Zr<sub>5</sub>N<sub>2</sub> (201) in C2/c, #15 by r²SCAN -> workfunction 2.93 eV
CuWTi (110) in P4/nmm, #129 by GGA-PBEsol -> workfunction 4.73 eV
C54-titanium disilicide (001) by GGA-PBEsol -> workfunction 3.74 eV; vs expt.: TiSi2 (Fddd): work function 3.95 eV
Rh<sub>4</sub>YGe<sub>2</sub> (101) in Pnma, #62 by r²SCAN -> workfunction 4.48 eV
In<sub>2</sub>TiMg (001) in P4/mmm, #123 by r2SCAN+rVV10 -> workfunction 3.68 eV
PtSc<sub>2</sub> (112) in Pnma, #62 by r²SCAN -> workfunction 3.52 eV
Ni<sub>2</sub>CuO<sub>4</sub> (111) in Fd-3m, #227 by r²SCAN -> workfunction 4.52 eV
Fe<sub>3</sub>Zr<sub>2</sub>Ge (21-30) in P6<sub>3</sub>/mmc, #194 by r²SCAN -> workfunction 3.86 eV
In<sub>4</sub>AsSe<sub>3</sub> (100) in I4/mmm, #139 by r2SCAN+rVV10 -> workfunction 4.22 eV
NiCaGe<sub>2</sub> (111) in Cmcm, #63, spin polarisation off by r²SCAN -> workfunction 4.08 eV
SmNi2As2 in P4/nmm, (100) surface, no spin by r²SCAN -> workfunction 4.14 eV
Cr3Si-type OsMo<sub>3</sub> (111) by r²SCAN -> workfunction 4.23 eV